{"compound": "CH2CH2I(ads) on Cl-precovered Ru(0001) with an Cl areal density of 5.9 × 10^14 cm⁻²", "system": "surface cell area 1.02 nm²", "method": "rev-vdW-DF2", "net QTAIM charge on the adsorbate [e]": 0.01, "work function change upon adsorption, ΔΦ [eV]": -0.33, "upper end of the adsorbate's harmonic vibrational spectrum [cm⁻¹]": 3061}
{"compound": "Rh(cyclo[C(CHCH3)CHCHCHCH])(cod) adsorbed on Rh(100)", "system": "cod: 1,5-cyclooctadiene", "method": "rev-vdW-DF2", "remark": "an adsorbate's ring lies on the surface, and has nearly left its metal; some starts fell apart, so it may be short-lived", "net QTAIM charge on the adsorbate [e]": -0.20, "ΔΦ_ads at an area of 1.82 nm² per adsorbate [eV]": -1.09, "upper end of the adsorbate's harmonic vibrational spectrum [cm⁻¹]": 3095}